ωB97M-V/SMD//B3LYP-D4 with no outer waters run on aqueous equilibrium [Ru(C₂O₄)₂(H₂O)₂]⁻ + C₂O₄²⁻ ⇌ [Ru(C₂O₄)₃]³⁻ + 2 H₂O, ligand, in any protonation state: oxalate (remark: this method missed its lab check; the method's mean absolute error on like measurements is 9.3 log units) finished: base-10 logarithm of the binding constant K at 25 °C = 13.7, ΔG°_rxn(25 °C) = -78.3 kJ mol⁻¹
LC-ωPBE-D3(BJ)/SMD//B3LYP-D4 with no outer waters run on [Ce(H₂O)₈]3+ + C₉H₆NO- = [Ce(C₉H₆NO)(H₂O)₆]2+ + 2 H₂O (aqueous), ligand, in any protonation state: 8-hydroxyquinolinate (remark: the same calculation in ωB97M-V/SMD missed its lab check; the method's mean absolute error on like measurements is 10.4 log units) finished: base-10 logarithm of the binding constant K at 25 °C = 15.2
ωB97M-V/SMD//B3LYP-D4 with no outer waters run on [Fe(H₂O)₆]3+ + C₆H₁₂NO₄- = [Fe(C₆H₁₂NO₄)(H₂O)₂]2+ + 4 H₂O (aqueous), ligand, in any protonation state: bicinate (remark: this method missed its lab check; the method's mean absolute error on like measurements is 9.3 log units) finished: base-10 logarithm of the binding constant K at 25 °C = 26.7, ΔG°_rxn(25 °C) = -152.4 kJ mol⁻¹
r2SCAN-D4/SMD//B3LYP-D4 with 12 explicit outer waters run on the aqueous equilibrium [Mn(H2O)6]³⁺ + C6H5O7³⁻ ⇌ [Mn(C6H5O7)(H2O)3] + 3 H2O, ligand, in any protonation state: citrate (remark: the same calculation in ωB97M-V/SMD missed its lab check; the method's mean absolute error on like measurements is 2.9 log units) finished: base-10 logarithm of the binding constant K at 25 °C = 23.5
LC-ωPBE-D3(BJ)/SMD//B3LYP-D4 with no outer waters run on aqueous equilibrium [In(C₃H₂O₄)₂(H₂O)₂]⁻ + C₃H₂O₄²⁻ ⇌ [In(C₃H₂O₄)₃]³⁻ + 2 H₂O, ligand, in any protonation state: malonate (remark: the same calculation in ωB97M-V/SMD missed its lab check; the method's mean absolute error on like measurements is 10.4 log units; a structure keeps a stray imaginary mode) finished: base-10 logarithm of the binding constant K at 25 °C = 12.0
ωB97M-V/C-PCM//B3LYP-D4 with no outer waters run on reaction [Ru(C₂H₈N₂)(H₂O)₄]²⁺ + C₂H₈N₂ ⇌ [Ru(C₂H₈N₂)₂(H₂O)₂]²⁺ + 2 H₂O in aqueous solution, ligand, in any protonation state: ethylenediamine (remark: the same calculation in ωB97M-V/SMD missed its lab check) finished: base-10 logarithm of the binding constant K at 25 °C = 22.6
ωB97M-V/SMD//B3LYP-D4 with no outer waters run on binding of F⁻ to [Ba(H₂O)₉]²⁺ in water to give [BaF(H₂O)₇]⁺ and 2 H₂O (remark: this method missed its lab check; the method's mean absolute error on like measurements is 9.3 log units) finished: base-10 logarithm of the binding constant K at 25 °C = 8.4, ΔG°_rxn(25 °C) = -47.9 kJ mol⁻¹
ωB97M-V/SMD//B3LYP-D4 with 12 explicit outer waters run on formation of [Rh(C₂H₃O₂)(H₂O)₅]²⁺ from [Rh(H₂O)₆]³⁺ and C₂H₃O₂⁻ in aqueous solution with release of H₂O, ligand, in any protonation state: acetate (remark: this method missed its lab check; the method's mean absolute error on like measurements is 2.5 log units) finished: base-10 logarithm of the binding constant K at 25 °C = 5.7, ΔG°_rxn(25 °C) = -32.4 kJ mol⁻¹
ωB97M-V/SMD//B3LYP-D4 with 12 explicit outer waters run on the aqueous equilibrium [Mo(H2O)6]³⁺ + C2H4O7P2⁴⁻ ⇌ [Mo(C2H4O7P2)(H2O)4]⁻ + 2 H2O, ligand, in any protonation state: 1-hydroxyethane-1,1-diphosphonate (remark: this method missed its lab check; the method's mean absolute error on like measurements is 2.5 log units) finished: base-10 logarithm of the binding constant K at 25 °C = 21.5, ΔG°_rxn(25 °C) = -122.9 kJ mol⁻¹
PBE0-D3(BJ)/SMD//B3LYP-D4 with 12 explicit outer waters run on formation of [Ti(C₆H₄O₂)(H₂O)₄]⁺ from [Ti(H₂O)₆]³⁺ and C₆H₄O₂²⁻ in aqueous solution with release of 2 H₂O, ligand, in any protonation state: catecholate (remark: the same calculation in ωB97M-V/SMD missed its lab check; the method's mean absolute error on like measurements is 3.3 log units) finished: base-10 logarithm of the binding constant K at 25 °C = 21.7
ωB97M-V/C-PCM//B3LYP-D4 with no outer waters run on displacement of 2 H₂O from [Ge(H₂O)₄]²⁺(aq) by C₂H₃O₂⁻(aq) to form [Ge(C₂H₄O₂)(OH)(H₂O)]⁺(aq), ligand, in any protonation state: acetate (remark: the same calculation in ωB97M-V/SMD missed its lab check) finished: base-10 logarithm of the binding constant K at 25 °C = 25.3
r2SCAN-D4/SMD//B3LYP-D4 with no outer waters run on aqueous equilibrium [Ag(C₃H₂O₄)(H₂O)₂]⁻ + C₃H₂O₄²⁻ ⇌ [Ag(C₃H₂O₄)₂]³⁻ + 2 H₂O, ligand, in any protonation state: malonate (remark: the same calculation in ωB97M-V/SMD missed its lab check; the method's mean absolute error on like measurements is 10.1 log units) finished: base-10 logarithm of the binding constant K at 25 °C = 4.3